Compound, System, Functional, "Shortest H-bond distance r(H···N), surface O-H donor [Å]", Largest change in Sn–N bond distance upon adsorption [Å], Largest change in C–N bond distance upon adsorption [Å], Largest change in Sn–C bond distance upon adsorption [Å]
SnMe(NMe2)3 adsorbed on α-cristobalite SiO2(101) with 4.9 single silanols per nm², "intact molecule, surface coverage 0.61 nm^-2", r2SCAN+rVV10, 1.64, 0.033, 0.021, 0.012